With ωB97X-D3(BJ), we obtain for gaseous RhF2Cl⁺ (quartet, cation of: chlorodifluororhodium) a q<sub>Hirshfeld</sub>(Rh) of 0.96 e, a charge on each fluorine atom by Hirshfeld partitioning of -0.12 e, a q<sub>Hirshfeld</sub>(Cl) of 0.28 e, a Hirshfeld spin population on the Rh atom of 1.77, an integrated spin density on each F atom (Hirshfeld partitioning) of 0.29 and a Hirshfeld spin population on the Cl atom of 0.65.